{"formula": "amorphous InGaZnO4 (cooled at 3 K/ps)", "case": "Ga atom (neighbours O at 1.89, 1.90, 2.00 and 2.13 Å; H at 1.64 Å; nearest metal Zn at 2.87 Å; 1.64 Å from the defect) at interstitial H (charge -1; as H on metal; nearest metals Ga at 1.6 Å, Zn at 1.8 Å, Zn at 2.5 Å, Ga at 2.6 Å and Zn at 2.7 Å)", "xc": "LAK on r2SCAN geometries", "remark": "such values missed their lab check; a learned potential made the glass; usually not the lowest form at this charge", "⁷¹Ga NMR quadrupolar coupling parameter C_Q [MHz]": -9.2, "asymmetry parameter η of the electric field gradient tensor": 0.52}